DFT results

When B2 Ba1 O4 (phase not stated) is measured, the shear modulus is 11 GPa and the Young's modulus is 30 GPa. We ran r²SCAN on B2 Ba1 O4 (C2, no. 5) and found that its shear modulus of elasticity is 29 GPa and its Young modulus is 76 GPa.